Computed values

crystal & case & theory & remark & overall barrier (without zero-point energy) [eV] \\
\hline
C ingress at the Si-terminated (021) face of ZrSi2 & axes c < a < b, 1.6 C atoms/nm², from its most stable site on the surface to that up to 2.58 Å deep & r2SCAN+rVV10 on rescaled rev-vdW-DF2 geometries & not checked against measurements & 1.89 \\